First-principles data

AlAu6La2 [P-3m1, no. 164], -1.6% axial strain in the [0001] direction
functional: DFT-r2SCAN
mean transverse strain: 0.730 %